Calculated properties

Formula; System; Functional; Remark; Result
cubic GaP; pair made of a H interstitial defect and a H interstitial defect, charge 0, atom: Ga with 4 P at 2.35 to 2.40 Å, 2.2 Å from the defect; HSE06 ΔSCF on r²SCAN geometries; "such values missed their lab check, which had only other elements; one k-point can split like atoms by about 0.3 eV"; binding-energy shift of the Ga 2p photoemission peak from its position in the defect-free material 0.02 eV
a-InGaO (In:Ga = 1:5); "Ga atom (neighbours O at 1.79, 1.88, 1.89 and 2.00 Å; nearest metal Ga at 3.01 Å), sample 4, generated by quenching, no defect introduced"; LAK ΔSCF on r²SCAN geometries; "not checked against measurements; a learned potential made the glass"; Ga 2p core-level binding energy shift relative to the Ga average in the defect-free film 0.03 eV
a-GaZnO (Ga:Zn = 5:1); "Ga atom (neighbours O at 1.80, 1.86 and 1.91 Å; H at 1.66 Å; nearest metal Ga at 2.95 Å; 1.6 Å from the defect) at an O vacancy holding one H (charge +1; as H on metal; the missing O was bonded to 3 Ga; nearest metals Ga at 1.6 Å, Ga at 1.9 Å, Ga at 3.0 Å, Ga at 3.2 Å and Ga at 3.6 Å)"; HSE06 ΔSCF on r²SCAN geometries; "not checked against measurements; a learned potential made the glass; includes a lasting rearrangement of the glass; without the cell's charged background, about 0.2 eV higher per unit of positive charge"; Ga 2p core-level binding energy shift relative to the Ga average in the defect-free film 0.59 eV
a-GaZnO (Ga:Zn = 1:1); "Ga atom (neighbours O at 1.81, 1.81, 1.84 and 1.87 Å; nearest metal Zn at 2.81 Å), sample 8, generated by quenching, no defect introduced"; HSE06 ΔSCF on r²SCAN geometries; "not checked against measurements; a learned potential made the glass"; Ga 2p core-level binding energy shift relative to the Ga average in the defect-free film -0.11 eV
a-GaZnO (Ga:Zn = 2:1); "Ga atom (neighbours O at 1.82, 1.85, 1.89 and 1.92 Å; nearest metal Zn at 2.63 Å; 2.88 Å from the defect) at interstitial H (charge +1; as a hydroxyl; nearest metals Ga at 2.4 Å, Ga at 2.4 Å, Ga at 2.6 Å, Ga at 2.9 Å and Ga at 2.9 Å)"; HSE06 ΔSCF on r²SCAN geometries; "not checked against measurements; a learned potential made the glass; includes a lasting rearrangement of the glass; without the cell's charged background, about 0.2 eV higher per unit of positive charge"; Ga 2p core-level binding energy shift relative to the Ga average in the defect-free film 0.22 eV
amorphous multicomponent oxide with In, Ga and Zn cations in a mole ratio of 1:2:1; "Ga atom (neighbours O at 1.85, 1.87, 1.88, 2.08 and 2.14 Å; nearest metal In at 2.99 Å), sample 7, generated by quenching, no defect introduced"; r²SCAN ΔSCF; "not checked against measurements; a learned potential made the glass"; Ga 2p core-level binding energy shift relative to the Ga average in the defect-free film 0.07 eV